DFT results

* Ta2C (space group P-3m1), interstitial Cl, Cl takes a site of C and pushes that atom out, under 1 bar of Cl2, if no compound forms: PBEsol on rescaled r²SCAN geometries (remark: not checked against measurements; the lowest interstitial has a host atom off its site, which may take a high barrier to reach; in the undisturbed crystal it would dissolve less, bind to vacancies more strongly and perhaps move faster) log₁₀ ceq (dissolved Cl atoms per host atom, T = 100 °C) -54.5, log₁₀ ceq (dissolved Cl atoms per host atom, T = 400 °C) -32.2, log₁₀ ceq (dissolved Cl atoms per host atom, T = 800 °C) -21.8